r²SCAN ΔSCF on r²SCAN+rVV10 geometries gives a surface Pt atom (bonded to 9 Pt, and to C and O of the adsorbate; 0.4 Å above the adsorbate-free surface's top heavy atom) beside the adsorbed product of the step OMe* → O* + CH3* (earlier: OMe is adsorbed alone) on adsorbate-free Pt (111) facet (adsorbate coverage of 0.94 per nm²) (remark: the program warned about the relaxation's electronic state; the product may have lower forms) a Pt 4f7/2 core-level binding energy (CLBE, Fermi-level reference, aligned to one measured peak) of 71.78 eV, a Pt 4f7/2 CLS relative to the substrate component of 0.72 eV, a Pt 4f7/2 CLS in the initial-state approximation, relative to the substrate peak of 0.34 eV and a final-state component of the Pt 4f7/2 CLS (referenced to the substrate line) of 0.38 eV.